DFT results

hybrid DFT (HSE06) predicts that a Si atom (bonded to 3 O at 1.62 to 1.64 Å and 1 Si at 2.41 Å; 1.2 Å from the defect's centre; 4.0 Å into the amorphous SiO2 from the interface) at an O vacancy (charge 0; 3.4 Å into the amorphous SiO2 from the interface) in a stack of SiO₂/Si(110) (remark: one small model of the interface) has a ground-state intrinsic atomic orbital charge q_IAO of Si of 1.39 e.